Calculated properties

the gas-phase protolysis SnH2Cl2 + H2 → SnH3Cl + HCl; transition-state theory with Eckart tunneling on CCSD(T)//ωB97X-D3(BJ) (remark: the same calculation in ωB97M-V missed its lab check on rates; its basis overbinds saddles with such heavy atoms, so the barrier is probably too low); log10 of the rate constant in cm³ molecule⁻¹ s⁻¹ (100 °C, high-pressure limit) -37.1; log10 of the rate constant in cm³ molecule⁻¹ s⁻¹ (200 °C, high-pressure limit) -31.7; log10 of the rate constant in cm³ molecule⁻¹ s⁻¹ (300 °C, high-pressure limit) -28.2; log10 of the rate constant in cm³ molecule⁻¹ s⁻¹ (400 °C, high-pressure limit) -25.8
gas-phase abstraction by OH from Ni(dmap)2, giving Ni(CH3N(CH2)CH2CH(CH3)O)(dmap) and H2O, dmap: 1-dimethylamino-2-propoxide; transition-state theory with Eckart tunneling on ωB97M-V//ωB97X-D3(BJ) (ωB97X-V for some structures) (remark: not checked against measurements; overstated, as the saddle lies below the reactants); log10 of the rate constant in cm³ molecule⁻¹ s⁻¹ (100 °C, high-pressure limit) -9.4; log10 of the rate constant in cm³ molecule⁻¹ s⁻¹ (200 °C, high-pressure limit) -9.9; log10 of the rate constant in cm³ molecule⁻¹ s⁻¹ (300 °C, high-pressure limit) -10.3; log10 of the rate constant in cm³ molecule⁻¹ s⁻¹ (400 °C, high-pressure limit) -10.7
gas-phase formation of W(CH3)Br4 and Al(CH3)2Br from WBr5 and Al(CH3)3 via ligand exchange; transition-state theory with Eckart tunneling on ωB97M-V//ωB97X-D3(BJ) (ωB97X-V for some structures) (remark: not checked against measurements; part of the path wasn't followed, so the barrier may be higher; overstated, as the saddle lies below the reactants; strong spin-orbit coupling is left out); log10 of the rate constant in cm³ molecule⁻¹ s⁻¹ (100 °C, high-pressure limit) -11.3; log10 of the rate constant in cm³ molecule⁻¹ s⁻¹ (200 °C, high-pressure limit) -12.1; log10 of the rate constant in cm³ molecule⁻¹ s⁻¹ (300 °C, high-pressure limit) -12.6; log10 of the rate constant in cm³ molecule⁻¹ s⁻¹ (400 °C, high-pressure limit) -13.0
gas-phase oxidative addition of CH4 to IrH(PF3)3 to form IrH2(CH3)(PF3)3; transition-state theory with Eckart tunneling on r2SCAN-D4//ωB97X-D3(BJ) (remark: the same calculation in ωB97M-V missed its lab check on rates; may be far slower at low pressure); log10 of the rate constant in cm³ molecule⁻¹ s⁻¹ (100 °C, high-pressure limit) -20.2; log10 of the rate constant in cm³ molecule⁻¹ s⁻¹ (200 °C, high-pressure limit) -18.8; log10 of the rate constant in cm³ molecule⁻¹ s⁻¹ (300 °C, high-pressure limit) -17.8; log10 of the rate constant in cm³ molecule⁻¹ s⁻¹ (400 °C, high-pressure limit) -17.1
the gas-phase ligand exchange Rh(CH2CHCH2)(CO)2 + SiCl(CH3)3 → RhCl(CO)2 + Si(CH2CHCH2)(CH3)3; transition-state theory with Eckart tunneling on r2SCAN-D4//ωB97X-D3(BJ) (remark: not checked against measurements); log10 of the rate constant in cm³ molecule⁻¹ s⁻¹ (100 °C, high-pressure limit) -31.8; log10 of the rate constant in cm³ molecule⁻¹ s⁻¹ (200 °C, high-pressure limit) -28.5; log10 of the rate constant in cm³ molecule⁻¹ s⁻¹ (300 °C, high-pressure limit) -26.3; log10 of the rate constant in cm³ molecule⁻¹ s⁻¹ (400 °C, high-pressure limit) -24.8
gas-phase formation of GaClF2 and SiCl3F from GaF3 and SiCl4 via ligand exchange; transition-state theory with Eckart tunneling on PBE0-D3(BJ)//ωB97X-D3(BJ) (remark: not checked against measurements; overstated, as the saddle lies below the reactants); log10 of the rate constant in cm³ molecule⁻¹ s⁻¹ (100 °C, high-pressure limit) -13.4; log10 of the rate constant in cm³ molecule⁻¹ s⁻¹ (200 °C, high-pressure limit) -13.5; log10 of the rate constant in cm³ molecule⁻¹ s⁻¹ (300 °C, high-pressure limit) -13.6; log10 of the rate constant in cm³ molecule⁻¹ s⁻¹ (400 °C, high-pressure limit) -13.7
the gas-phase abstraction Ti(CH3)Cl3 + CH3 → Ti(CH3)Cl2 + CH3Cl; transition-state theory with Eckart tunneling on CCSD(T)//ωB97X-D3(BJ) (remark: not checked against measurements; its basis overbinds saddles with such heavy atoms, so the barrier is probably too low); log10 of the rate constant in cm³ molecule⁻¹ s⁻¹ (100 °C, high-pressure limit) -22.0; log10 of the rate constant in cm³ molecule⁻¹ s⁻¹ (200 °C, high-pressure limit) -19.9; log10 of the rate constant in cm³ molecule⁻¹ s⁻¹ (300 °C, high-pressure limit) -18.6; log10 of the rate constant in cm³ molecule⁻¹ s⁻¹ (400 °C, high-pressure limit) -17.6
gas-phase protolysis Ru(MeCp)2 + HCOOH → Ru(HCOO)(MeCp) + MeCpH, MeCpH: 1-methylcyclopentadiene; transition-state theory with Eckart tunneling on PW6B95-D3(BJ)//ωB97X-D3(BJ) (remark: the same calculation in ωB97M-V missed its lab check on rates); log10 of the rate constant in cm³ molecule⁻¹ s⁻¹ (100 °C, high-pressure limit) -38.3; log10 of the rate constant in cm³ molecule⁻¹ s⁻¹ (200 °C, high-pressure limit) -33.1; log10 of the rate constant in cm³ molecule⁻¹ s⁻¹ (300 °C, high-pressure limit) -29.8; log10 of the rate constant in cm³ molecule⁻¹ s⁻¹ (400 °C, high-pressure limit) -27.4
the gas-phase abstraction GeH4 + CF3 → GeH3 + CHF3; transition-state theory with Eckart tunneling on CCSD(T)//ωB97X-D3(BJ) (remark: this method's rates of abstraction were about tenfold off measurements; its basis overbinds saddles with such heavy atoms, so the barrier is probably too low); log10 of the rate constant in cm³ molecule⁻¹ s⁻¹ (100 °C, high-pressure limit) -14.7; log10 of the rate constant in cm³ molecule⁻¹ s⁻¹ (200 °C, high-pressure limit) -14.1; log10 of the rate constant in cm³ molecule⁻¹ s⁻¹ (300 °C, high-pressure limit) -13.7; log10 of the rate constant in cm³ molecule⁻¹ s⁻¹ (400 °C, high-pressure limit) -13.5
the gas-phase protolysis Rh(C2H4)2(acac) + N2H4 → Rh(NH2NH)(C2H4)2 + Hacac, Hacac: acetylacetone (enol), acac: acetylacetonate; transition-state theory with Eckart tunneling on ωB97M-V//ωB97X-D3(BJ) (remark: this method missed its lab check on rates; a lower saddle may exist; another path may be far faster); log10 of the rate constant in cm³ molecule⁻¹ s⁻¹ (100 °C, high-pressure limit) -27.1; log10 of the rate constant in cm³ molecule⁻¹ s⁻¹ (200 °C, high-pressure limit) -24.4; log10 of the rate constant in cm³ molecule⁻¹ s⁻¹ (300 °C, high-pressure limit) -22.6; log10 of the rate constant in cm³ molecule⁻¹ s⁻¹ (400 °C, high-pressure limit) -21.3
gas-phase ligand exchange SiH2I2 + Al(N(CH3)2)3 → SiHI2N(CH3)2 + AlH(N(CH3)2)2; transition-state theory with Eckart tunneling on PBE0-D3(BJ)//ωB97X-D3(BJ) (remark: not checked against measurements; part of the path wasn't followed, so the barrier may be higher; a far lower saddle may exist; overstated, as the saddle lies below the reactants); log10 of the rate constant in cm³ molecule⁻¹ s⁻¹ (100 °C, high-pressure limit) -14.0; log10 of the rate constant in cm³ molecule⁻¹ s⁻¹ (200 °C, high-pressure limit) -14.4; log10 of the rate constant in cm³ molecule⁻¹ s⁻¹ (300 °C, high-pressure limit) -14.6; log10 of the rate constant in cm³ molecule⁻¹ s⁻¹ (400 °C, high-pressure limit) -14.8
gas-phase reaction Hf(CH3O)(MeCp)2(CH3) + HOSiH2OSiH2OH → Hf(OSiH2OSiH2OH)(MeCp)2(CH3) + CH3OH, path: proton relay through the neighboring OH; second reactant: a molecular model of a pair of neighbouring silanols; surface modeled: silica; transition-state theory with Eckart tunneling on PW6B95-D3(BJ)//ωB97X-D3(BJ) (remark: not checked against measurements; the direct proton transfer may be lower; overstated, as the saddle lies below the reactants); log10 of the rate constant in cm³ molecule⁻¹ s⁻¹ (100 °C, high-pressure limit) -18.3; log10 of the rate constant in cm³ molecule⁻¹ s⁻¹ (200 °C, high-pressure limit) -18.4; log10 of the rate constant in cm³ molecule⁻¹ s⁻¹ (300 °C, high-pressure limit) -18.4; log10 of the rate constant in cm³ molecule⁻¹ s⁻¹ (400 °C, high-pressure limit) -18.5
gas-phase oxidative addition of HBr to PtCl2(CO) to form PtHBrCl2(CO); transition-state theory with Eckart tunneling on ωB97M-V//ωB97X-D3(BJ) (remark: this method missed its lab check on rates; overstated, as the saddle lies below the reactants; may be far slower at low pressure); log10 of the rate constant in cm³ molecule⁻¹ s⁻¹ (100 °C, high-pressure limit) -13.0; log10 of the rate constant in cm³ molecule⁻¹ s⁻¹ (200 °C, high-pressure limit) -13.0; log10 of the rate constant in cm³ molecule⁻¹ s⁻¹ (300 °C, high-pressure limit) -13.0; log10 of the rate constant in cm³ molecule⁻¹ s⁻¹ (400 °C, high-pressure limit) -13.0
the gas-phase protolysis Ir(cod)Cp + HI → Ir(cod)I + CpH, cod: 1,5-cyclooctadiene; transition-state theory with Eckart tunneling on ωB97M-V//ωB97X-D3(BJ) (remark: this method missed its lab check on rates); log10 of the rate constant in cm³ molecule⁻¹ s⁻¹ (100 °C, high-pressure limit) -25.6; log10 of the rate constant in cm³ molecule⁻¹ s⁻¹ (200 °C, high-pressure limit) -23.2; log10 of the rate constant in cm³ molecule⁻¹ s⁻¹ (300 °C, high-pressure limit) -21.6; log10 of the rate constant in cm³ molecule⁻¹ s⁻¹ (400 °C, high-pressure limit) -20.5
the gas-phase insertion Pt(MeCp)(CH3)3 + GeH2 → Pt(GeH2CH3)(MeCp)(CH3)2; transition-state theory with Eckart tunneling on ωB97M-V//ωB97X-D3(BJ) (remark: this method missed its lab check on rates; part of the path wasn't followed, so the barrier may be higher; overstated, as the saddle lies below the reactants; may be far slower at low pressure); log10 of the rate constant in cm³ molecule⁻¹ s⁻¹ (100 °C, high-pressure limit) -14.6; log10 of the rate constant in cm³ molecule⁻¹ s⁻¹ (200 °C, high-pressure limit) -14.5; log10 of the rate constant in cm³ molecule⁻¹ s⁻¹ (300 °C, high-pressure limit) -14.4; log10 of the rate constant in cm³ molecule⁻¹ s⁻¹ (400 °C, high-pressure limit) -14.3
gas-phase reaction between Al(CH3)3 and NH2 yielding Al(CH2)(CH3)2 and NH3 by abstraction; transition-state theory with Eckart tunneling on r2SCAN-D4//ωB97X-D3(BJ) (remark: overstated, as the saddle lies below the reactants); log10 of the rate constant in cm³ molecule⁻¹ s⁻¹ (100 °C, high-pressure limit) -9.2; log10 of the rate constant in cm³ molecule⁻¹ s⁻¹ (200 °C, high-pressure limit) -9.2; log10 of the rate constant in cm³ molecule⁻¹ s⁻¹ (300 °C, high-pressure limit) -9.3; log10 of the rate constant in cm³ molecule⁻¹ s⁻¹ (400 °C, high-pressure limit) -9.5
gas-phase protolysis Ni(CH2CHCH2)Cp + CH3SH → Ni(CH2CHCH2)(CH3S) + CpH; transition-state theory with Eckart tunneling on r2SCAN-D4//ωB97X-D3(BJ) (remark: the same calculation in ωB97M-V missed its lab check on rates; part of the path wasn't followed, so the barrier may be higher); log10 of the rate constant in cm³ molecule⁻¹ s⁻¹ (100 °C, high-pressure limit) -21.1; log10 of the rate constant in cm³ molecule⁻¹ s⁻¹ (200 °C, high-pressure limit) -19.3; log10 of the rate constant in cm³ molecule⁻¹ s⁻¹ (300 °C, high-pressure limit) -18.4; log10 of the rate constant in cm³ molecule⁻¹ s⁻¹ (400 °C, high-pressure limit) -17.8
the gas-phase abstraction TaH3Cp2 + NH2 → TaH2Cp2 + NH3; transition-state theory with Eckart tunneling on r2SCAN-D4//ωB97X-D3(BJ) (remark: not checked against measurements; overstated, as the saddle lies below the reactants; strong spin-orbit coupling is left out); log10 of the rate constant in cm³ molecule⁻¹ s⁻¹ (100 °C, high-pressure limit) -10.6; log10 of the rate constant in cm³ molecule⁻¹ s⁻¹ (200 °C, high-pressure limit) -11.0; log10 of the rate constant in cm³ molecule⁻¹ s⁻¹ (300 °C, high-pressure limit) -11.3; log10 of the rate constant in cm³ molecule⁻¹ s⁻¹ (400 °C, high-pressure limit) -11.4
gas-phase ligand exchange Rh(C2H4)2(acac) + AlCl3 → Rh(C2H4)2Cl + Al(acac)Cl2, acac: acetylacetonate; transition-state theory with Eckart tunneling on PBE0-D3(BJ)//ωB97X-D3(BJ) (remark: not checked against measurements; overstated, as the saddle lies below the reactants; another path may be far faster); log10 of the rate constant in cm³ molecule⁻¹ s⁻¹ (100 °C, high-pressure limit) -11.5; log10 of the rate constant in cm³ molecule⁻¹ s⁻¹ (200 °C, high-pressure limit) -12.3; log10 of the rate constant in cm³ molecule⁻¹ s⁻¹ (300 °C, high-pressure limit) -12.8; log10 of the rate constant in cm³ molecule⁻¹ s⁻¹ (400 °C, high-pressure limit) -13.1
protonolysis reaction AlF3 + CH3C(O)OH → Al(CH3C(O)O)F2 + HF in the gas phase; transition-state theory with Eckart tunneling on PW6B95-D3(BJ)//ωB97X-D3(BJ) (remark: the same calculation in ωB97M-V missed its lab check on rates; in ωB97M-V at 300 °C it's limited by collisions, so only an upper bound; overstated, as the saddle lies below the reactants; the pair may be trapped as a complex); log10 of the rate constant in cm³ molecule⁻¹ s⁻¹ (100 °C, high-pressure limit) -9.4; log10 of the rate constant in cm³ molecule⁻¹ s⁻¹ (200 °C, high-pressure limit) -9.4; log10 of the rate constant in cm³ molecule⁻¹ s⁻¹ (300 °C, high-pressure limit) -9.6; log10 of the rate constant in cm³ molecule⁻¹ s⁻¹ (400 °C, high-pressure limit) -10.1
gas-phase silylation NbH3Cp2 + Si2H6 → NbH2(SiH3)Cp2 + SiH4; transition-state theory with Eckart tunneling on r2SCAN-D4//ωB97X-D3(BJ) (remark: not checked against measurements); log10 of the rate constant in cm³ molecule⁻¹ s⁻¹ (100 °C, high-pressure limit) -40.4; log10 of the rate constant in cm³ molecule⁻¹ s⁻¹ (200 °C, high-pressure limit) -34.9; log10 of the rate constant in cm³ molecule⁻¹ s⁻¹ (300 °C, high-pressure limit) -31.4; log10 of the rate constant in cm³ molecule⁻¹ s⁻¹ (400 °C, high-pressure limit) -28.8
gas-phase reaction Hf(MeCp)2(CH3)2 + cyclo[CH2SiH2CH2SiH2] → Hf(CH2SiH2CH2SiH2(cyclo[CHCHCHCHC(CH3)]))(MeCp)(CH3)2, second reactant: a molecular model of a carbosilane ring of two Si; surface modeled: a low-k organosilicate; transition-state theory with Eckart tunneling on ωB97M-V//ωB97X-D3(BJ) (remark: not checked against measurements; another of the model's groups binds in the highest saddle, which may lie too low; part of the path wasn't followed, so the barrier may be higher); log10 of the rate constant in cm³ molecule⁻¹ s⁻¹ (100 °C, high-pressure limit) -46.7; log10 of the rate constant in cm³ molecule⁻¹ s⁻¹ (200 °C, high-pressure limit) -40.3; log10 of the rate constant in cm³ molecule⁻¹ s⁻¹ (300 °C, high-pressure limit) -36.0; log10 of the rate constant in cm³ molecule⁻¹ s⁻¹ (400 °C, high-pressure limit) -33.0
gas-phase silylation W((CH3)3CN)2(N(CH3)2)2 + Si2H6 → W((CH3)3CN)2(N(CH3)2)(SiH3) + SiH3N(CH3)2; transition-state theory with Eckart tunneling on r2SCAN-D4//ωB97X-D3(BJ) (remark: not checked against measurements); log10 of the rate constant in cm³ molecule⁻¹ s⁻¹ (100 °C, high-pressure limit) -28.4; log10 of the rate constant in cm³ molecule⁻¹ s⁻¹ (200 °C, high-pressure limit) -25.9; log10 of the rate constant in cm³ molecule⁻¹ s⁻¹ (300 °C, high-pressure limit) -24.3; log10 of the rate constant in cm³ molecule⁻¹ s⁻¹ (400 °C, high-pressure limit) -23.1
gas-phase ligand exchange Co(acac)2 + AlH(CH3)2 → CoH(acac) + Al(acac)(CH3)2, acac: acetylacetonate; transition-state theory with Eckart tunneling on PBE0-D3(BJ)//ωB97X-D3(BJ) (remark: not checked against measurements; in ωB97M-V at 300 °C it's limited by collisions, so only an upper bound; overstated, as the saddle lies below the reactants); log10 of the rate constant in cm³ molecule⁻¹ s⁻¹ (100 °C, high-pressure limit) -9.5; log10 of the rate constant in cm³ molecule⁻¹ s⁻¹ (200 °C, high-pressure limit) -9.4; log10 of the rate constant in cm³ molecule⁻¹ s⁻¹ (300 °C, high-pressure limit) -9.4; log10 of the rate constant in cm³ molecule⁻¹ s⁻¹ (400 °C, high-pressure limit) -9.7